{"compound": "Cd2Hg4Zn6Te5Se7", "space_group": "C2", "method": "DFT-HSE06", "remark": "doubtful: it includes the strain energy of another functional's geometry", "formation energy referenced to the Pmm2 phases of CdHg2Zn3Se6 and CdHg2Zn3Te6 [meV atom⁻¹]": 7.324}